An O atom (bonded to 2 Ga and 1 Zn; 3.06 Å from the defect) at an O vacancy holding one H (charge +1; as H on metal; the missing O was bonded to 2 Ga and 1 Zn; nearest metals Ga at 1.8 Å, Zn at 2.1 Å, Ga at 2.8 Å, Zn at 2.9 Å and Ga at 3.2 Å) in amorphous GaZnO_x (Ga/Zn = 1/1) was studied in LAK on r2SCAN geometries (remark: such values missed their lab check; a learned potential made the glass), where its ¹⁷O quadrupolar coupling constant C_Q equals 5.63 MHz.